Within r2SCAN, a single manganese impurity atom in Tm<sub>6</sub>Cu<sub>16</sub>Al<sub>7</sub> (Fm-3m) (remark: it replaces Cu; with a chemical potential of -0.22 eV for the replaced atom) is found to have a heat of solution from its element of 0.15 eV. Within r2SCAN with HSE06 band edges, Co on Mg's site in Mg5ZnO6 (C2/m) (site 2a at 0 0 0) (remark: further charges may be stable) is found to have a unpaired electrons (charge +2) of 1, a unpaired electrons (charge +1) of 0.00, a unpaired electrons (charge 0) of 3 and a unpaired electrons (charge -1) of 2. A random alloy of Cr0.25Ta0.75B2 (P6/mmm) was studied in r2SCAN, where its mixing energy equals -9.8 meV/atom, its interaction parameter equals -0.157 eV per shared site, its density equals 10.57 g/cm³ and its volume above Vegard's law equals 1.6 %. Within r2SCAN+rVV10, a chemically disordered alloy of W<sub>x</sub>Pt<sub>1−x</sub>Se<sub>2</sub> (x = 0.85) (P6<sub>3</sub>/mmc) (remark: The cell didn't keep the structure that is given, since its atoms moved up to 1.4 Å from their sites, so its values are those of a distorted form) is found to have a formation energy of -0.47 eV/atom. Within r2SCAN with HSE06 band edges, a Sn<sub>Bi</sub> center in Bi<sub>2</sub>MgO<sub>4</sub> (C2/m) is found to have an emission width at 300 K (hole capture at charge -1) of 0.58 eV. Diffusion of interstitial Cl in zinc-blende gallium phosphide (singly positive) was studied in HSE06 (remark: not checked against measurements), where its migration barrier (in all three dimensions) equals 1.31 eV. C40 tantalum digermanide (10-10) (top layer Ta, then 2 Ge) was studied in r2SCAN, where its work function equals 3.94 eV. Within r2SCAN, the (100) surface of Sc2ZrMoO8 (Cmmm) (ending in O over O) is found to have an outer atoms move out from slab middle (O) of 0.01 Å. Bi10Te3 (R-3m) was studied in r2SCAN+rVV10, where its nearest neighbours (Bi–Bi) equals 3.06 Å and its nearest neighbours (Bi–Te) equals 3.08 Å. Within HSE06, a Va<sub>O</sub> center in Y<sub>3</sub>ONS<sub>2</sub> (C2/m) (remark: further charges may be stable) is found to have a transition level above valence band (+2/+1) of 2.00 eV, a transition level below conduction band (+2/+1) of 1.23 eV, a transition level above valence band (+1/0) of 2.75 eV and a transition level below conduction band (+1/0) of 0.49 eV. monoclinic strontium cobalt tungstate (010) (top layer O, then O) was studied in r2SCAN+U, where its surface energy equals 1.09 J/m2. Within r2SCAN, the Rh$_2$UGe$_2$(103) surface (I4/mmm, tetragonal) (terminated by Rh over Ge) is found to have a tensile surface stress averaged over directions of -0.4 N/m. The (11-1) surface of AgHfO(PO<sub>4</sub>) (C2/c) (top layer Ag, then 2 O, from the bulk band edges) was studied in r2SCAN, where its ionization energy equals 7.01 eV. The (01-12) surface of Sr4PtO6 (R-3c) (ending in half a plane of Sr over O, from the bulk band edges) was studied in r2SCAN, where its ionization energy equals 1.82 eV. LaMo<sub>6</sub>Se<sub>4</sub>S<sub>4</sub> (001) (P1) (top layer La, then Se and MoS and, on the other side, top layer Se, then MoSeS) was studied in r2SCAN, where its mean surface energy equals 0.74 J/m² and its mean tensile surface stress averaged over directions equals -0.4 N/m. Fe<sub>2</sub>B<sub>7</sub> (100) (Pbam) (top layer FeB<sub>3</sub>, then 2 B) was studied in r2SCAN, where its tensile surface stress averaged over directions equals 2.7 N/m. Al vacancy in AlSb (F-43m) (in the growth that favours it most) was studied in r2SCAN+rVV10 with HSE06 band edges, where its formation energy with Fermi level at valence band top (charge -1) equals 3.14 eV, its formation energy with Fermi level at valence band top (charge -2) equals 3.92 eV and its formation energy with Fermi level at valence band top (charge -3) equals 4.82 eV. the Bi$_2$AlTi$_4$(110) surface (I4/mcm, tetragonal) (terminated by a half-occupied layer of Bi over 2 Ti) was studied in r2SCAN, where its outer atoms move out from slab middle (Bi) equals 0.00 Å. Within HSE06, a chemically disordered alloy of B<sub>x</sub>Cr<sub>1−x</sub>As (x = 0.967) (F-43m) is found to have a calculated band gap of 0.89 eV. Sr on Ag's site in Ag3NSeO3 (R3c) was studied in HSE06, where its transition level above valence band (+1/0) equals 1.77 eV and its transition level below conduction band (+1/0) equals 0.08 eV. Within r2SCAN+U+rVV10, V<sub>2</sub>O<sub>3</sub>(OH)<sub>2</sub> (001) (C2/m) (top layer H, then O, from the bulk band edges) is found to have an electron affinity of 3.84 eV. Within r2SCAN with HSE06 band edges, a Va<sub>Na</sub> center in NaTa<sub>3</sub>O<sub>8</sub> (Ibam) (growth conditions most conducive to defect formation) is found to have a formation energy with Fermi level at valence band top (charge +2) of 0.12 eV and a formation energy with Fermi level at valence band top (charge -1) of 2.61 eV. Within r2SCAN, Ag<sub>3</sub>Ga<sub>2</sub>AlSe<sub>6</sub> (103) (I-4) (top layer 3 Ag, then 3 Se, 3 Ag, 3 Se and 3 Ga, from the bulk band edges) is found to have an electron affinity of 4.41 eV. Diffusion of interstitial Al in monoclinic zirconia (triply positive) was studied in CCSD(T) embedded in RPA+ (remark: this method missed its lab check), where its migration barrier (within the (1 0 0) plane) equals 2.44 eV.